DFT results

Crystal; Symmetry; Functional; Energy to release solid magnesium in the random phase approximation [eV per Mg atom]
magnesium rhodium germanide (MgRhGe2); Cmcm; the RPA on a reaction (on r2SCAN's orbitals); 0.52
Mg2Rh3Bi; P-3m1; the RPA on a reaction (on r2SCAN's orbitals); 1.08